First-principles data

| compound | space group | method | mixing energy relative to Ge and Si in the P43212 structure [meV/atom] |
|---|---|---|---|
| SiGe | P21, #4 | DFT (r2SCAN) | 23.47 |